YSc7N8 (P2/m) was studied in GGA-PBE (remark: doubtful: it includes the strain energy of another functional's geometry), where its formation energy per atom equals -1.86 eV atom⁻¹. Within MACE-MPA-0+D3(BJ) (machine-learned potential), InGa2N3 (P3m1) is found to have a formation energy per atom of -0.37 eV atom⁻¹. Within GGA-PBEsol, Ga6AlP3As4 (R3m, #160) is found to have a formation energy per atom of -0.36 eV atom⁻¹. WMoSTe3 (P-3m1, #164) was studied in SevenNet-l3i5 (machine-learned potential) (remark: doubtful: it includes the strain energy of another functional's geometry), where its formation energy per atom equals -0.27 eV atom⁻¹.